Relaxed structures from a DFT study of CH2C(CH2)NH adsorbed on Al/Cu-terminated η2-CuAl(001) (axes b < c < a)

They can include metastable forms and reference structures, such as a clean host or a free molecule. Learned potentials proposed many of the starting structures, and made any amorphous part.

A slab (Al60C3Cu55H5N), relaxed in rev-vdW-DF2 with the first 80 atoms held:
124
Lattice="11.861 0 0 -5.7262 10.3872 0 0 0 27.5" pbc="T T F"
Al 3.222 1.439 6
Cu 5.719 1.651 6.026
Al -0.295 3.516 6
Cu 2.202 3.728 6.026
Al 8.048 5.594 6
Cu -1.315 5.806 6.026
Al 4.531 7.671 6
Cu 7.028 7.883 6.026
Al 1.013 9.749 6
Cu 3.511 9.961 6.026
Al 8.217 1.863 6.053
Al 4.699 3.94 6.053
Al 1.182 6.018 6.053
Al -2.335 8.095 6.053
Al 6.008 10.173 6.053
Cu 1.074 1.818 7.314
Cu 9.417 3.895 7.314
Cu 5.9 5.973 7.314
Cu 2.382 8.05 7.314
Cu -1.135 10.128 7.314
Cu 10.333 1.429 7.399
Cu 6.815 3.507 7.399
Cu 3.298 5.584 7.399
Cu -0.219 7.662 7.399
Cu -3.737 9.739 7.399
Al 5.745 1.694 8.638
Al 2.228 3.772 8.638
Al -1.29 5.849 8.638
Al 7.054 7.926 8.638
Al 3.536 10.004 8.638
Al 2.954 0.985 8.86
Al -0.563 3.063 8.86
Al 7.78 5.14 8.86
Al 4.263 7.217 8.86
Al 0.745 9.295 8.86
Al 0.163 0.276 9.083
Al 8.507 2.353 9.083
Al 4.989 4.431 9.083
Al 1.472 6.508 9.083
Al -2.046 8.586 9.083
Cu 7.436 0.541 10.321
Cu 3.919 2.618 10.321
Cu 0.401 4.696 10.321
Cu -3.116 6.773 10.321
Cu 5.227 8.851 10.321
Cu 4.834 0.152 10.406
Cu 1.317 2.229 10.406
Cu -2.201 4.307 10.406
Cu 6.143 6.384 10.406
Cu 2.625 8.462 10.406
Al 9.552 0.107 11.668
Cu 0.189 0.319 11.694
Al 2.686 0.531 11.72
Al 6.035 2.185 11.668
Cu 8.532 2.397 11.694
Al -0.832 2.608 11.72
Al 2.517 4.262 11.668
Cu 5.015 4.474 11.694
Al 7.512 4.686 11.72
Al -1 6.34 11.668
Cu 1.497 6.551 11.694
Al 3.995 6.763 11.72
Al -4.518 8.417 11.668
Cu -2.02 8.629 11.694
Al 0.477 8.841 11.72
Cu 7.404 0.486 12.982
Cu 3.886 2.564 12.982
Cu 0.369 4.641 12.982
Cu -3.148 6.718 12.982
Cu 5.195 8.796 12.982
Cu 4.802 0.097 13.067
Cu 1.284 2.175 13.067
Cu -2.233 4.252 13.067
Cu 6.111 6.33 13.067
Cu 2.593 8.407 13.067
Al 0.214 0.362 14.305
Al 8.557 2.44 14.305
Al 5.04 4.517 14.305
Al 1.523 6.595 14.305
Al -1.995 8.672 14.305
Al 5.78 1.772 14.53
Al 7.103 7.993 14.532
Al 3.572 10.064 14.52
Al 2.269 3.8 14.578
Al -1.29 5.898 14.587
Al -0.554 3.065 14.653
Al 4.281 7.253 14.728
Al 0.769 9.334 14.736
Al 3.015 1.025 14.761
Al 7.779 5.207 14.752
Cu 10.235 1.271 16.049
Cu 0.639 5.109 16.043
Cu 6.734 3.378 16.066
Cu 3.188 5.462 16.078
Cu -0.27 7.51 16.079
Cu -3.809 9.61 16.064
Cu 7.69 0.989 16.167
Cu 4.154 3.098 16.239
Cu -2.811 7.208 16.231
Cu 5.499 9.298 16.163
Al 0.611 1.05 17.076
Al 8.959 3.119 17.096
Cu -0.485 3.217 17.063
Al 5.415 5.157 17.114
Al -1.621 9.312 17.116
Cu 4.37 7.373 17.2
Cu 0.827 9.451 17.219
Al 3.265 9.545 17.238
Cu 3.025 1.194 17.273
Al 5.506 1.319 17.3
Cu 7.909 5.307 17.254
Al 6.845 7.545 17.303
Al 1.822 7.091 17.43
Al 2.021 3.557 17.577
Al -1.392 5.551 17.597
N 1.272 4.12 19.296
C 1.633 6.495 19.406
H 0.572 3.398 19.511
C 0.757 5.357 19.507
C -0.678 5.561 19.601
H 2.668 6.277 19.7
H 1.245 7.389 19.909
H -1.231 4.701 20.004
H -0.975 6.495 20.095

A slab (Al60C3Cu55H5N), relaxed in rev-vdW-DF2 with the first 80 atoms held:
124
Lattice="11.861 0 0 -5.7262 10.3872 0 0 0 27.5" pbc="T T F"
Al 3.222 1.439 6
Cu 5.719 1.651 6.026
Al -0.295 3.516 6
Cu 2.202 3.728 6.026
Al 8.048 5.594 6
Cu -1.315 5.806 6.026
Al 4.531 7.671 6
Cu 7.028 7.883 6.026
Al 1.013 9.749 6
Cu 3.511 9.961 6.026
Al 8.217 1.863 6.053
Al 4.699 3.94 6.053
Al 1.182 6.018 6.053
Al -2.335 8.095 6.053
Al 6.008 10.173 6.053
Cu 1.074 1.818 7.314
Cu 9.417 3.895 7.314
Cu 5.9 5.973 7.314
Cu 2.382 8.05 7.314
Cu -1.135 10.128 7.314
Cu 10.333 1.429 7.399
Cu 6.815 3.507 7.399
Cu 3.298 5.584 7.399
Cu -0.219 7.662 7.399
Cu -3.737 9.739 7.399
Al 5.745 1.694 8.638
Al 2.228 3.772 8.638
Al -1.29 5.849 8.638
Al 7.054 7.926 8.638
Al 3.536 10.004 8.638
Al 2.954 0.985 8.86
Al -0.563 3.063 8.86
Al 7.78 5.14 8.86
Al 4.263 7.217 8.86
Al 0.745 9.295 8.86
Al 0.163 0.276 9.083
Al 8.507 2.353 9.083
Al 4.989 4.431 9.083
Al 1.472 6.508 9.083
Al -2.046 8.586 9.083
Cu 7.436 0.541 10.321
Cu 3.919 2.618 10.321
Cu 0.401 4.696 10.321
Cu -3.116 6.773 10.321
Cu 5.227 8.851 10.321
Cu 4.834 0.152 10.406
Cu 1.317 2.229 10.406
Cu -2.201 4.307 10.406
Cu 6.143 6.384 10.406
Cu 2.625 8.462 10.406
Al 9.552 0.107 11.668
Cu 0.189 0.319 11.694
Al 2.686 0.531 11.72
Al 6.035 2.185 11.668
Cu 8.532 2.397 11.694
Al -0.832 2.608 11.72
Al 2.517 4.262 11.668
Cu 5.015 4.474 11.694
Al 7.512 4.686 11.72
Al -1 6.34 11.668
Cu 1.497 6.551 11.694
Al 3.995 6.763 11.72
Al -4.518 8.417 11.668
Cu -2.02 8.629 11.694
Al 0.477 8.841 11.72
Cu 7.404 0.486 12.982
Cu 3.886 2.564 12.982
Cu 0.369 4.641 12.982
Cu -3.148 6.718 12.982
Cu 5.195 8.796 12.982
Cu 4.802 0.097 13.067
Cu 1.284 2.175 13.067
Cu -2.233 4.252 13.067
Cu 6.111 6.33 13.067
Cu 2.593 8.407 13.067
Al 0.214 0.362 14.305
Al 8.557 2.44 14.305
Al 5.04 4.517 14.305
Al 1.523 6.595 14.305
Al -1.995 8.672 14.305
Al 5.776 1.776 14.532
Al 7.105 7.991 14.53
Al 3.57 10.062 14.518
Al -0.561 3.064 14.646
Al 2.274 3.801 14.588
Al -1.283 5.894 14.591
Al 4.282 7.252 14.729
Al 0.769 9.338 14.729
Al 3.015 1.02 14.754
Al 7.782 5.209 14.757
Cu 10.23 1.269 16.045
Cu 0.653 5.099 16.044
Cu 6.728 3.388 16.07
Cu 3.174 5.481 16.089
Cu -0.261 7.519 16.068
Cu -3.809 9.604 16.059
Cu 7.686 1.003 16.164
Cu -2.797 7.206 16.239
Cu 5.501 9.299 16.162
Cu 4.133 3.112 16.252
Al 0.601 1.03 17.09
Al 8.955 3.118 17.094
Cu -0.491 3.199 17.06
Al 5.415 5.175 17.105
Al -1.617 9.316 17.107
Cu 4.364 7.389 17.2
Cu 0.819 9.487 17.213
Al 3.274 9.577 17.249
Cu 3.025 1.178 17.256
Al 5.498 1.342 17.303
Cu 7.926 5.311 17.264
Al 6.85 7.547 17.302
Al 1.806 7.194 17.437
Al 1.946 3.492 17.601
Al -1.34 5.524 17.571
N 1.769 6.491 19.219
H 2.752 6.248 19.4
C 0.976 5.432 19.496
C -0.467 5.628 19.475
C 1.589 4.128 19.616
H -0.739 6.628 19.841
H 2.605 4.151 20.036
H -1.003 4.846 20.027
H 0.976 3.349 20.082

A slab (Al60C3Cu55H5N), relaxed in rev-vdW-DF2 with the first 80 atoms held:
124
Lattice="11.861 0 0 -5.7262 10.3872 0 0 0 27.5" pbc="T T F"
Al 3.222 1.439 6
Cu 5.719 1.651 6.026
Al -0.295 3.516 6
Cu 2.202 3.728 6.026
Al 8.048 5.594 6
Cu -1.315 5.806 6.026
Al 4.531 7.671 6
Cu 7.028 7.883 6.026
Al 1.013 9.749 6
Cu 3.511 9.961 6.026
Al 8.217 1.863 6.053
Al 4.699 3.94 6.053
Al 1.182 6.018 6.053
Al -2.335 8.095 6.053
Al 6.008 10.173 6.053
Cu 1.074 1.818 7.314
Cu 9.417 3.895 7.314
Cu 5.9 5.973 7.314
Cu 2.382 8.05 7.314
Cu -1.135 10.128 7.314
Cu 10.333 1.429 7.399
Cu 6.815 3.507 7.399
Cu 3.298 5.584 7.399
Cu -0.219 7.662 7.399
Cu -3.737 9.739 7.399
Al 5.745 1.694 8.638
Al 2.228 3.772 8.638
Al -1.29 5.849 8.638
Al 7.054 7.926 8.638
Al 3.536 10.004 8.638
Al 2.954 0.985 8.86
Al -0.563 3.063 8.86
Al 7.78 5.14 8.86
Al 4.263 7.217 8.86
Al 0.745 9.295 8.86
Al 0.163 0.276 9.083
Al 8.507 2.353 9.083
Al 4.989 4.431 9.083
Al 1.472 6.508 9.083
Al -2.046 8.586 9.083
Cu 7.436 0.541 10.321
Cu 3.919 2.618 10.321
Cu 0.401 4.696 10.321
Cu -3.116 6.773 10.321
Cu 5.227 8.851 10.321
Cu 4.834 0.152 10.406
Cu 1.317 2.229 10.406
Cu -2.201 4.307 10.406
Cu 6.143 6.384 10.406
Cu 2.625 8.462 10.406
Al 9.552 0.107 11.668
Cu 0.189 0.319 11.694
Al 2.686 0.531 11.72
Al 6.035 2.185 11.668
Cu 8.532 2.397 11.694
Al -0.832 2.608 11.72
Al 2.517 4.262 11.668
Cu 5.015 4.474 11.694
Al 7.512 4.686 11.72
Al -1 6.34 11.668
Cu 1.497 6.551 11.694
Al 3.995 6.763 11.72
Al -4.518 8.417 11.668
Cu -2.02 8.629 11.694
Al 0.477 8.841 11.72
Cu 7.404 0.486 12.982
Cu 3.886 2.564 12.982
Cu 0.369 4.641 12.982
Cu -3.148 6.718 12.982
Cu 5.195 8.796 12.982
Cu 4.802 0.097 13.067
Cu 1.284 2.175 13.067
Cu -2.233 4.252 13.067
Cu 6.111 6.33 13.067
Cu 2.593 8.407 13.067
Al 0.214 0.362 14.305
Al 8.557 2.44 14.305
Al 5.04 4.517 14.305
Al 1.523 6.595 14.305
Al -1.995 8.672 14.305
Al 5.798 1.758 14.531
Al 2.262 3.83 14.512
Al -1.263 5.927 14.531
Al 4.261 7.217 14.641
Al 7.105 7.958 14.585
Al 3.543 10.054 14.588
Al 2.976 1.025 14.733
Al -0.54 3.099 14.732
Al 7.836 5.175 14.757
Al 0.747 9.366 14.757
Cu 3.199 5.413 16.041
Cu 5.479 9.246 16.033
Cu 10.301 1.272 16.085
Cu 6.748 3.367 16.067
Cu -0.308 7.538 16.061
Cu -3.858 9.643 16.083
Cu 4.195 3.053 16.161
Cu 0.651 5.154 16.154
Cu 7.764 0.97 16.251
Cu -2.908 7.266 16.262
Al 8.945 3.078 17.109
Al 5.417 5.156 17.117
Al 1.917 7.261 17.082
Cu 4.341 7.33 17.053
Al -1.61 9.327 17.093
Cu 3.059 1.144 17.217
Cu -0.478 3.248 17.21
Al 1.969 3.341 17.237
Al 5.546 1.305 17.303
Cu 7.852 5.327 17.263
Al -1.534 5.49 17.299
Cu 0.901 9.455 17.263
Al 0.527 0.938 17.463
Al 6.745 7.611 17.581
Al 3.493 9.658 17.564
N 6.678 8.552 19.262
C 0.288 0.541 19.534
H -4.216 8.84 19.462
C 4.401 9.472 19.451
C 5.853 9.615 19.47
H 4.08 8.466 19.755
H 1.328 0.596 19.881
H -0.343 1.331 19.957
H 3.918 10.233 20.081

A slab (Al60C3Cu55H5N), relaxed in rev-vdW-DF2 with the first 80 atoms held:
124
Lattice="11.861 0 0 -5.7262 10.3872 0 0 0 27.5" pbc="T T F"
Al 3.222 1.439 6
Cu 5.719 1.651 6.026
Al -0.295 3.516 6
Cu 2.202 3.728 6.026
Al 8.048 5.594 6
Cu -1.315 5.806 6.026
Al 4.531 7.671 6
Cu 7.028 7.883 6.026
Al 1.013 9.749 6
Cu 3.511 9.961 6.026
Al 8.217 1.863 6.053
Al 4.699 3.94 6.053
Al 1.182 6.018 6.053
Al -2.335 8.095 6.053
Al 6.008 10.173 6.053
Cu 1.074 1.818 7.314
Cu 9.417 3.895 7.314
Cu 5.9 5.973 7.314
Cu 2.382 8.05 7.314
Cu -1.135 10.128 7.314
Cu 10.333 1.429 7.399
Cu 6.815 3.507 7.399
Cu 3.298 5.584 7.399
Cu -0.219 7.662 7.399
Cu -3.737 9.739 7.399
Al 5.745 1.694 8.638
Al 2.228 3.772 8.638
Al -1.29 5.849 8.638
Al 7.054 7.926 8.638
Al 3.536 10.004 8.638
Al 2.954 0.985 8.86
Al -0.563 3.063 8.86
Al 7.78 5.14 8.86
Al 4.263 7.217 8.86
Al 0.745 9.295 8.86
Al 0.163 0.276 9.083
Al 8.507 2.353 9.083
Al 4.989 4.431 9.083
Al 1.472 6.508 9.083
Al -2.046 8.586 9.083
Cu 7.436 0.541 10.321
Cu 3.919 2.618 10.321
Cu 0.401 4.696 10.321
Cu -3.116 6.773 10.321
Cu 5.227 8.851 10.321
Cu 4.834 0.152 10.406
Cu 1.317 2.229 10.406
Cu -2.201 4.307 10.406
Cu 6.143 6.384 10.406
Cu 2.625 8.462 10.406
Al 9.552 0.107 11.668
Cu 0.189 0.319 11.694
Al 2.686 0.531 11.72
Al 6.035 2.185 11.668
Cu 8.532 2.397 11.694
Al -0.832 2.608 11.72
Al 2.517 4.262 11.668
Cu 5.015 4.474 11.694
Al 7.512 4.686 11.72
Al -1 6.34 11.668
Cu 1.497 6.551 11.694
Al 3.995 6.763 11.72
Al -4.518 8.417 11.668
Cu -2.02 8.629 11.694
Al 0.477 8.841 11.72
Cu 7.404 0.486 12.982
Cu 3.886 2.564 12.982
Cu 0.369 4.641 12.982
Cu -3.148 6.718 12.982
Cu 5.195 8.796 12.982
Cu 4.802 0.097 13.067
Cu 1.284 2.175 13.067
Cu -2.233 4.252 13.067
Cu 6.111 6.33 13.067
Cu 2.593 8.407 13.067
Al 0.214 0.362 14.305
Al 8.557 2.44 14.305
Al 5.04 4.517 14.305
Al 1.523 6.595 14.305
Al -1.995 8.672 14.305
Al 2.278 3.849 14.504
Al -1.246 5.924 14.525
Al 7.099 8.012 14.519
Al 3.575 10.072 14.523
Al 5.771 1.718 14.581
Al 2.951 1.04 14.748
Al -0.537 3.118 14.747
Al 4.3 7.254 14.732
Al 0.797 9.318 14.742
Al 7.83 5.249 14.88
Cu 6.707 3.42 15.984
Cu 3.22 5.441 16.043
Cu 10.263 1.28 16.055
Cu 4.191 3.017 16.121
Cu 0.662 5.133 16.148
Cu -0.315 7.539 16.076
Cu -3.801 9.592 16.084
Cu 7.666 0.995 16.161
Cu -2.867 7.199 16.232
Cu 5.493 9.28 16.17
Al 8.935 3.102 16.997
Al 0.601 0.992 17.111
Al 1.885 7.225 17.102
Al -1.591 9.361 17.149
Cu -0.468 3.218 17.245
Cu 4.329 7.364 17.215
Al 6.76 7.412 17.225
Cu 0.835 9.489 17.243
Cu 3.076 1.158 17.261
Al 2.018 3.39 17.262
Al -1.497 5.469 17.305
Al 3.301 9.631 17.29
Al 5.257 4.998 17.439
Cu 7.867 5.215 17.547
Al 5.588 1.467 17.625
N 6.409 2.279 19.162
H 7.341 1.866 19.288
C 5.149 4.324 19.375
C 6.409 3.603 19.459
H 4.263 3.705 19.554
C 7.629 4.342 19.584
H 8.528 3.755 19.805
H 5.139 5.239 19.983
H 7.578 5.268 20.166
